Computed values

compound & symmetry & case & method & remark & result \\
\hline
Co$_5$Mo & P$\bar{6}$2m & - & PBEsol+DMFT & - & largest long-lived d-shell local moment in the paramagnetic state 0.435 Bohr magnetons; max. instantaneous d moment 1.777 Bohr magnetons \\
SrCa3Rh & P-1 & - & r²SCAN & - & cell parameter a 6.877 Å; b 7.785 Å; c-axis length 7.924 Å; theoretical density 2.865 g/cm^3; avg. NN distance r$_{NN}$ 2.885 Å; closest atom–atom distance 2.795 Å \\
Sr5Ga2Sb & Fmmm & neutral Sb-on-Ga antisite, 32-atom cell, from the pure elements & MACE-MPA-0 (machine-learned potential) & - & E$_{form}$ -1.54 eV \\
AlAs$_3$Ga$_3$P & P3m1 & point defect S$_\text{P}$, substitution level 1/4 & HSE & doubtful & calculated max. energy gap near E$_F$ 1.018 eV; total magnetization of the cell 0.000 Bohr magnetons; largest on-site spin moment 0.000 Bohr magnetons \\
Ca$_2$MgS$_3$ & Immm & (010)-oriented surface, 13.8 Å thick film & rMS-RPBEl & doubtful: it includes the strain energy of another functional's geometry & specific surface energy 0.29 J/m2 \\
Au$_2$Ba & I4$_1$/amd & (110)-oriented surface, 9.4 Å thick film & HSE12 & - & work function 2.58 eV \\
CuHf$_4$S$_8$ & I$\bar{4}$m2 & point defect Va$_\text{S}$ (q = 0) (3-fold site), 26-atom supercell & GGA-PBEsol & - & average DOS within approximately ±0.4 eV of the Fermi level 0.395 states/eV per atom \\
CuMgP & P6$_3$/mmc & point defect Au$_\text{Mg}$, substitution level 1/24 & r²SCAN & - & average DOS within approximately ±0.4 eV of the Fermi level 0.089 states/eV per atom \\
Pd$_8$PtSn$_2$ & Immm & - & HISS & - & average DOS within approximately ±0.4 eV of the Fermi level 0.332 states/eV per atom \\
Mg7Ga4 & P-6m2 & Pb substituting for Ga (11-fold site), 1 in 12 & GGA-PBEsol & - & energy of substitution 0.42 eV \\
AuBa$_4$Pd & C2/c & (001)-oriented surface, 9.5 Å thick film & optB88-vdW & - & average DOS within approximately ±0.2 eV of the Fermi level 0.732 states/eV per atom \\
MoV$_6$W$_5$ & C2/m & point defect Ta$_\text{W}$ (site 2 of 3), substitution level 1/10 & r²SCAN & - & average DOS within approximately ±0.4 eV of the Fermi level 0.933 states/eV per atom \\
AgNi$_8$Y$_3$ & Cm & point defect Va$_\text{Ni}$ (q = 0) (site 3 of 4), 36-atom supercell & BEEF-vdW & - & average DOS within approximately ±0.4 eV of the Fermi level 0.841 states/eV per atom \\
HfNbZn$_8$Zr$_2$ & Cm & point defect Va$_\text{Zr}$ (q = 0) (next to 1 Hf, 12 Zn and 3 Zr), 36-atom supercell & LDA & - & average DOS within approximately ±0.4 eV of the Fermi level 0.820 states/eV per atom \\
NiPd & - & slab cut parallel to the (11$\bar{2}$0) plane, roughly 8 Å in thickness, outermost Pd sites occupied by Fe & r²SCAN & - & total magnetic moment per atom 1.07 Bohr magnetons per atom \\
BrF$_4$I$_3$Rb$_4$ & Amm2 & - & r²SCAN-L & - & effective mass of electrons 0.97 m_e \\